Calculations on C at the Σ11 (113)[1-10] symmetric tilt grain boundary in fcc Rh (1.19 solute atoms per nm²) with RPBE (remark: the same calculation in r2SCAN missed its lab check) yield a segregation energy from its most stable site in bulk Rh (negative if bound) (most stable site) of -0.23 eV.